Calculated properties

DFT-r2SCAN predicts that the Ca-Mg-Zn compound Ca3Mg9Zn2 in Immm, orthorhombic has an interband ε2 at 3 eV of 4.9 and an interband ε2 at 5 eV of 2.1.
r2SCAN+U predicts that Fe1 O12 P3 Ti2 in R-3c, rhombohedral has an average volume of iron atoms by Bader partitioning of 10.9 Å3, an average volume of titanium atoms by Bader partitioning of 7.3 Å3, an average volume of phosphorus atoms by Bader partitioning of 2.8 Å3 and an average volume of oxygen atoms by Bader partitioning of 15.4 Å3.